According to LDA, a two-dimensional crystal of ordered MoS0.75Te1.25 [No. 6] (1L) has a density of states within about 0.2 eV of the Fermi level of 0.315 states/eV per atom.
According to revPBE, Nb(110) (7.0 Å thick layer) has a density of states within about 0.2 eV of the Fermi level of 1.393 states/eV per atom.
At the PBEsol level, the (11-20) face of moncheite (PtTe2) (10.1 Å thick layer) shows a density of states within about 0.2 eV of the Fermi level of 0.469 states/eV per atom.
According to PBE, B2 ScRu(110) (13.4 Å thick layer) has a density of states within about 0.2 eV of the Fermi level of 0.824 states/eV per atom.
According to r2SCAN, a sheet of Sn3Ge3H2 has a density of states within about 0.2 eV of the Fermi level of 0.052 states/eV per atom.
According to PBEsol, PdNiGe2(100) [No. 31] (5.2 Å thick layer) has a density of states within about 0.2 eV of the Fermi level of 0.431 states/eV per atom.
According to PBE, FeB-type YNi [Pnma] has a density of states within about 0.2 eV of the Fermi level of 0.766 states/eV per atom.
At the PBEsol level, a (001) film of Fe3Ni2 (about 13 Å thick ({100} on the underlying tetragonal axes), with Pt for the outermost Ni) shows a density of states within about 0.2 eV of the Fermi level of 0.856 states/eV per atom, a spin polarisation near the Fermi level of -38.56 % and a largest spin moment on one atom of 2.734 μB.
At the PBE level, ZrTa5C6(100) [No. 12] (14.4 Å thick layer) shows a density of states within about 0.2 eV of the Fermi level of 0.387 states/eV per atom.
At the r2SCAN+D3(BJ) level, the (010) surface of SnSi2CGe2 [Cm] (5.5 Å film) shows a density of states within about 0.2 eV of the Fermi level of 0.303 states/eV per atom.
According to PBEsol, a film, in (110) orientation, of LiAl (~11 Å thick, outermost Li replaced by Ag) (remark: doubtful) has a density of states within about 0.2 eV of the Fermi level of 0.229 states/eV per atom.
At the PBEsol level, the (100) surface of Pt4GeSi [C2/m] (6.6 Å film) (remark: doubtful) shows a density of states within about 0.2 eV of the Fermi level of 0.217 states/eV per atom.